Computed values

Within r²SCAN + T-matrix and Boltzmann transport, a Fe substitutional on Al (Fe_Al) in alpha-Al2O3 (charge state +1, 2 unpaired electrons, free-carrier scattering neglected, defect concentration 1 × 10²⁰ cm⁻³) (remark: this method missed its lab check on dopants that give free carriers; the defect's scattering is probably a little low; leaves out scattering by the defect's spin or reorientation; the change in the bonds probably reaches beyond the atoms calculated) is found to have a mean phonon scattering rate at 2 THz due solely to defect-induced IFC changes of 0.12 ns⁻¹, a mean phonon scattering rate at 3 THz due solely to defect-induced IFC changes of 0.66 ns⁻¹, a mean phonon scattering rate at 4 THz due solely to defect-induced IFC changes of 2.3 ns⁻¹, a mean phonon scattering rate at 6 THz due solely to defect-induced IFC changes of 15 ns⁻¹, a mean phonon scattering rate at 8 THz due solely to defect-induced IFC changes of 38 ns⁻¹ and a mean phonon scattering rate at 12 THz due solely to defect-induced IFC changes of 72 ns⁻¹.

A Cr substitutional on Ge (Cr_Ge) in rutile GeO2 (total spin moment of 2 μB in the 0 charge state and 3 μB in the -1 charge state) was studied in DFT-HSE06 (remark: such barriers missed their lab check, and real ones can be far lower), where its classical electron-capture energy barrier from the crossing of the configuration-coordinate curves, initial charge 0 equals 0.51 eV, its nonradiative electron capture barrier in the Marcus approximation, charge state 0 before capture equals 0.53 eV, its ΔE_b for hole capture, q = -1 (classical, from potential energy curves along the configuration coordinate) equals 0.14 eV and its Marcus barrier for hole capture in charge state -1 equals 0.13 eV.

Within DFT-r2SCAN, a Zn atom (bonded to 4 O; 3.11 Å from the defect) at interstitial H (charge -1; as a hydroxyl; nearest metals Zn at 2.4 Å, Zn at 2.5 Å, In at 2.7 Å, In at 3.0 Å and Zn at 3.1 Å) in amorphous phase of In-Ga-Zn-O with 5:1:3 cation stoichiometry (remark: such values missed their lab check; a learned potential made the glass; it may ionize in a larger cell; metals trap two of the electrons, and in HSE06 such forms are almost never as stable as charge +1) is found to have a ⁶⁷Zn quadrupole coupling constant (C_Q) of 15.1 MHz and an EFG asymmetry parameter η of 0.53.

Solute Au atoms in nickel silicide NiSi2 (Fm-3m) (chemical potentials bounded by the elemental phases or spontaneous vacancy formation, competing compounds not considered) was studied in RPBE on r²SCAN geometries (remark: the same calculation in r2SCAN missed its lab check), where its Q (V_Si mechanism, equilibrium, Ni-rich, from the most stable site) equals 1.46 eV and its Si-rich equilibrium activation enthalpy of diffusion via V_Si, with its most stable site as the zero of energy equals 1.93 eV.

Within HISS + transition-state theory with a kT/h prefactor, an N vacancy in the interfacial region of pseudomorphic Al0.25Ga0.75N on GaN(0001) (6.2 Å into the GaN from interface 2, the N face, (000-1), of GaN against Al0.25Ga0.75N, total charge +2, reaction: H in the N vacancy → the vacancy + H on a nearby anion) (remark: one path at one site in one model; the products have a lower arrangement; not checked against measurements) is found to have a log10 of the ZPE-corrected reverse rate constant in s⁻¹ at 125 °C of 2.4 and a log10 of the ZPE-corrected reverse rate constant in s⁻¹ at 400 °C of 6.9.

Hf on Al's site next to N on O's site in rhombohedral LaAlO3 (R-3c) (charge 0, atom: Hf with 1 N at 1.98 Å and 5 O at 2.03 to 2.09 Å, part of the defect) was studied in r²SCAN ΔSCF (remark: such values missed their lab check, which had only other elements; the frozen core may make Hf's shifts 10 to 20% too large), where its Hf 4f XPS chemical shift vs. Hf on the Al site (q = +1) equals -0.85 eV, its initial-state component of the Hf 4f XPS chemical shift, referenced to hafnium substituting for aluminum in the +1 charge state equals -0.72 eV and its final-state contribution to the Hf 4f core-level shift relative to Hf on the Al site in charge state +1 equals -0.13 eV.

Si3H8 on Si-terminated C54 TiSi2(111) with preadsorbed CH3 (10.3 nm⁻²) (surface cell area 1.36 nm²) was studied in r²SCAN+rVV10//rev-vdW-DF2 (remark: the same calculation in rev-vdW-DF2 missed its lab check on clean surfaces; the surface itself rearranges; it may split as it lands; the layer has a lower arrangement that the search missed; may include a further rebuilding of the surface), where its adsorbate binding energy (negative = attractive) equals -0.44 eV.

Within DFT-HSE06, the Y-Zn pair (Y_Al–Zn_Al) in wurtzite AlN (P6_3mc) (charge 0, spin 1/2, about Cs symmetry, nucleus: N with 3 Al at 1.85 to 1.87 Å and 1 Zn at 1.97 Å, 3.08 Å from the atom with the most spin, mean of 2 alike) is found to have an isotropic part of the nitrogen-14 hyperfine tensor of 3.48 MHz, a ¹⁴N dipolar HFCC A_dip (A∥ = A_iso + 2A_dip) of 3.72 MHz, a C_Q(¹⁴N) of 0.91 MHz, an EFG asymmetry parameter η of 0.37, a Voronoi spin population of the atom of 0.069 electrons and a site-projected net spin of s character (PAW sphere) of 0.002 electrons.

The band of the rock of CH3 bonded to C (mixed with the rock of CH2 bonded to C and N; the 4th highest in wavenumber of 7 such; 3 modes per cell) at the reacting site after the step O-H* + Hf(NEt2)4 → O-Hf(NEt2)3* + HNEt2 on α-cristobalite SiO2(101) slab bearing 4.9 single silanols (≡Si-OH) per square nanometer of surface (cell area 1.6 nm²) was studied in rev-vdW-DF2 (remark: not checked against measurements; the product may have lower forms), where its per-cell infrared absorption intensity for light polarized normal to the surface equals 1.6 km/mol.

Within RPBE//r²SCAN+rVV10, the reaction O-H* + GaMe2(OiPr) → O-GaMe(OiPr)* + CH4 (first ligand exchange) on hydroxylated β-Ga2O3(010), with 5.8 terminal OH and 5.8 bridging OH per nm² (1.37 nm² cell) (remark: r2SCAN+rVV10 missed its lab check on barriers; a higher saddle may lie on the way; other bonds change too) is found to have an E_a from the adsorbed state of 1.76 eV, an apparent barrier referenced to separated reactants of 1.81 eV, a reverse activation barrier measured from the adsorbed final state of 2.64 eV and a max(E_j − E_i) over all states i and later states j of the reaction path, including the desorbed state of 1.81 eV.

A C atom (bonded to 3 H and C; one of 6 alike) of intact adsorbed W(NtBu)2(NMe2)2 on uncovered (111) face of copper (coverage = 0.67/nm2) was studied in r²SCAN+rVV10, where its carbon–hydrogen bond length equals 1.09 Å, its bond distance R(C–C) equals 1.53 Å and its perpendicular height above the outermost heavy atom of the adsorbate-free substrate equals 4.9 Å.

Within DD-RSH-CAM, Rh on Mg's site in rutile MgF2 (P42/mnm) is found to have a shortest Rh–F bond length, q = -1 of 2.22 Å and an off-center displacement of Rh (charge state -1) of 0.00 Å.

a Si3≡Si• dangling bond near the SiO2/Si(001) interface, model 3 (0.8 Å into the Si from interface 2, total charge 0, reaction: Si• + HF → Si-F + H) was studied in HISS + transition-state theory with a kT/h prefactor (remark: one path at one site in one model; the released atom ends up bonded, not free; not checked against measurements), where its log10 of the ZPE-corrected forward rate constant in s⁻¹ at 125 °C equals -0.7 and its log10 of the ZPE-corrected forward rate constant in s⁻¹ at 400 °C equals 5.1.

Within harmonic transition-state theory on r²SCAN+rVV10//rev-vdW-DF2, the reaction Ir(CH2CHCHCH2)(Cp)* + O* → Ir(CH2CHCHCH2)* + cyclo[CH(O)CHCHCHCH]* on Ir(211) (remark: the same calculation in rev-vdW-DF2 missed its lab check on barriers; the path may rise further; only an estimate, as no saddle converged) is found to have a common logarithm of the rate constant of the back reaction in s⁻¹ per site, at 300 °C and unit coverages of -15.5.

The Si-O pair (Si_C–O_i) in 4H-CSi (P6_3mc) (at the k site of the C sublattice, magnetization 0 μB (charge state +2) and 1 μB (charge state +1), metastable geometry in charge state +2) was studied in DFT-HSE06 (remark: one charge is never the lowest (negative U); the carrier changes its orbital on the way; such barriers missed their lab check, and real ones can be far lower), where its nonradiative electron capture barrier in the Marcus approximation, charge state +2 before capture equals 0.05 eV, its ΔE_b for hole capture, q = +1 (classical, from potential energy curves along the configuration coordinate) equals 0.01 eV and its Marcus barrier for hole capture in charge state +1 equals 0.02 eV.

SiHCl3 adsorbed on Si-terminated MnP-type RhSi(011) (axes b < a < c) precovered with 7.6 Cl per nm² (1.58 nm² cell) was studied in r²SCAN+rVV10//rev-vdW-DF2 (remark: the same calculation in rev-vdW-DF2 missed its lab check on clean surfaces; it binds differently on the clean surface), where its adsorption energy penalty vs. the clean surface (positive = weaker binding) equals 0.21 eV.